{"compound": "Hf2TaSe4Te2", "space_group": "P3m1", "method": "r2SCAN", "electronic density of states near the Fermi level (within about 0.4 eV) [states/eV per atom]": 0.309}